Calculated properties

Formula, Symmetry, System, Functional, Remark, Result, measured
CdCoO2, P-4m2, -, DFT (PBEsol), not the ground state, min. optical phonon freq. at Γ (imag. as negative) 89.95 cm-1, -
CaZnSn2O6, R3, -, SevenNet-l3i5 (machine-learned potential), -, min. optical phonon freq. at Γ (imag. as negative) 90.84 cm-1, -
Cu3LiO8, "Amm2, orthorhombic", -, MACE-MPA-0 (machine-learned potential), -, min. optical phonon freq. at Γ (imag. as negative) -31.14 cm-1, -
MoS4W, -, "ultrathin sheet, +3% biaxial strain in its plane", Stillinger-Weber (force field), -, min. optical phonon freq. at Γ (imag. as negative) 138.4 cm-1, -
Cs2I6Pd, "Fm-3m, cubic", -, DFT (PBEsol), -, min. optical phonon freq. at Γ (imag. as negative) 30.66 cm-1, -
AlGaPSb, "Pmm2, orthorhombic", -, DFT (PBEsol), -, min. optical phonon freq. at Γ (imag. as negative) 72.66 cm-1, -
Cd2SSe, "P4/mmm, tetragonal", "+1.6% uniaxial strain along [001], other dimensions held", r2SCAN+D4, -, min. optical phonon freq. at Γ (imag. as negative) 42.99 cm-1, -
MoW, "Cmme, orthorhombic", at 12 GPa, DFT (PBEsol), -, min. optical phonon freq. at Γ (imag. as negative) 110.4 cm-1, -
Cd3HgS2Se2, "P3m1, trigonal", +3% biaxial strain in the (0001) plane, DFT (PBEsol), -, min. optical phonon freq. at Γ (imag. as negative) 23.76 cm-1, -
Ga2SeTe, "P-6m2, hexagonal", +2.4% biaxial strain in the (0001) plane, PBE+D3(BJ), -, min. optical phonon freq. at Γ (imag. as negative) 20.74 cm-1, -
CuHgSTe, "P-4m2, tetragonal", -, MACE-MPA-0 (machine-learned potential), -, min. optical phonon freq. at Γ (imag. as negative) 15.31 cm-1, -
F4LiP, "P-43m, cubic", -, DFT (PBEsol), -, min. optical phonon freq. at Γ (imag. as negative) -229.9 cm-1; ε∞ (isotropic average) 2.490; mean long-wavelength refractive index 1.578; optical anisotropy Δn (ne − no) 0.000, -
hcp Ag, "P6_3/mmc, hexagonal", -, GFN1-xTB (tight binding), -, min. optical phonon freq. at Γ (imag. as negative) 64.16 cm-1, -
hcp Cd, P63/mmc, +2.25% uniaxial strain along [11-20], DFT (PBE), -, min. optical phonon freq. at Γ (imag. as negative) 25.74 cm-1, -
fluorite-type BaF2, -, -2% biaxial strain in the (110) plane, DFT (PBE), -, min. optical phonon freq. at Γ (imag. as negative) 170.2 cm-1; ε∞ (isotropic average) 2.338, "unstrained BaF2 (fluorite, Fm-3m): electronic permittivity = 2.15 (298 K)"
O6RbScTi2, "I-42m, tetragonal", -, MACE-MPA-0 (machine-learned potential), -, min. optical phonon freq. at Γ (imag. as negative) -219.6 cm-1, -